First-principles data

r2SCAN+rVV10 with HSE06 band edges predicts that Fm-3m NaF(100) on R-3m CuRhO2(10-14) has a valence band offset (film relative to the substrate) of -2.84 eV and a conduction band offset (film relative to the substrate) of 3.70 eV.